Computed values

K2PtCl6-type TiRb2Cl6; r²SCAN+rVV10; computed energy gap: 2.40 eV
CeSeBr in P21/c; r²SCAN+rVV10; shortest Ce–Se distance: 2.94 angstrom; shortest Ce–Br distance: 3.05 angstrom
Sr3GeSe4 in Pmm2; r²SCAN+rVV10; elastic stiffness C11: 84.1 GPa; elastic stiffness C12: 15.6 GPa; elastic stiffness C13: 40.1 GPa; elastic stiffness C22: 108 GPa; elastic stiffness C23: 14.0 GPa; elastic stiffness C33: 78.8 GPa
Sn2Pt5Ba in Immm; DFT-r2SCAN; ⟨q_Bader⟩(Ba): 1.31 e; ⟨q_Bader⟩(Pt): -0.60 e; ⟨q_Bader⟩(Sn): 0.85 e